Simulation summary

| compound | space group | theory | result |
|---|---|---|---|
| Rh2Ir | I4/mmm | r²SCAN | density of states at the Fermi energy including spin-orbit interaction 1.04 per eV per atom; cohesive energy per atom with spin-orbit coupling (SOC) 5.66 eV atom⁻¹ |
| Ca2AlSn2 | C2/m | r²SCAN | density of states at the Fermi energy including spin-orbit interaction 0.29 per eV per atom |
| Ba2Au4Sn3Sb | P-4m2 | r²SCAN | density of states at the Fermi energy including spin-orbit interaction 0.46 per eV per atom |
| La2RhIr3As4 | P-4m2 | r²SCAN | density of states at the Fermi energy including spin-orbit interaction 0.55 per eV per atom |
| PtCu2 | I41/amd | r²SCAN | density of states at the Fermi energy including spin-orbit interaction 0.51 per eV per atom; cohesive energy per atom with spin-orbit coupling (SOC) 4.46 eV atom⁻¹ |
| Nb2Ni2Au | P4/mbm | r²SCAN | density of states at the Fermi energy including spin-orbit interaction 0.79 per eV per atom |
| Ba2SrCaPt | P4/mmm | r²SCAN | density of states at the Fermi energy including spin-orbit interaction 0.73 per eV per atom |
| RbNiNpS3 | P21/m | r2SCAN+rVV10 | density of states at the Fermi energy including spin-orbit interaction 0.28 per eV per atom |
| TaFe6Al5 | P2/m | r²SCAN | density of states at the Fermi energy including spin-orbit interaction 0.51 per eV per atom; cohesive energy per atom with spin-orbit coupling (SOC) 4.62 eV atom⁻¹ |
| CaIrAl2 | Pnma | r²SCAN | density of states at the Fermi energy including spin-orbit interaction 0.20 per eV per atom; cohesive energy per atom with spin-orbit coupling (SOC) 4.70 eV atom⁻¹ |
| Cu4HgF12 | Immm | r²SCAN | density of states at the Fermi energy including spin-orbit interaction 0.09 per eV per atom |
| SrAgAu4 | F-43m | r²SCAN | density of states at the Fermi energy including spin-orbit interaction 0.36 per eV per atom |